When CaPd2Al2 (P4/nmm) is calculated with DFT-r2SCAN, the states at the Fermi level per eV per atom of its element (Ca 3d) is 0.40, the states at the Fermi level per eV per atom of its element (Pd 4d) is 0.23 and the states at the Fermi level per eV per atom of its element (Al 3p) is 0.56.
We ran DFT-r2SCAN on Ca3 Cu2 Zn4 (C2/m) and found that its states at the Fermi level per eV per atom of its element (Ca 3d) is 0.59, its states at the Fermi level per eV per atom of its element (Cu 3d) is 0.068 and its states at the Fermi level per eV per atom of its element (Zn 3d) is 0.006.